Calculations on a single Cu adatom on the Ta(110) surface whose outermost layer is one-quarter Ni with transition-state theory on RPBE with PBEsol's prefactor (remark: not checked against measurements; the added element's arrangement is assumed; the prefactor is assumed, and may be tenfold off) yield a rate per path of exchange with a surface atom (25 °C) of 0.36 s⁻¹, a rate per path of exchange with a surface atom (100 °C) of 140 s⁻¹, a rate per path of exchange with a surface atom (250 °C) of 120000 s⁻¹ and a rate per path of exchange with a surface atom (400 °C) of 5.3e+06 s⁻¹.
With transition-state theory on RPBE with r2SCAN+rVV10's prefactor, we obtain for an iridium adatom on platinum (111) (remark: the same calculation in r2SCAN+rVV10 missed its lab check on barriers; the prefactor is assumed, and may be tenfold off) a rate per path of exchange with a surface atom (25 °C) of 0.00050 s⁻¹, a rate per path of exchange with a surface atom (100 °C) of 0.75 s⁻¹, a rate per path of exchange with a surface atom (250 °C) of 3100 s⁻¹ and a rate per path of exchange with a surface atom (400 °C) of 310000 s⁻¹.